Eu2SeF2 (space group P-3m1) was studied in PBE, where its maximum magnetic moment on an individual atom equals 6.68 μ_B, its magnetisation μ0M equals 1.51 T and its energy of the lowest non-ferromagnetic order relative to the ferromagnetic state equals 1 meV per magnetic atom.

Lu4BiO4I (space group Cmmm) was studied in HSE06, where its calculated min. direct gap equals 1.19 eV.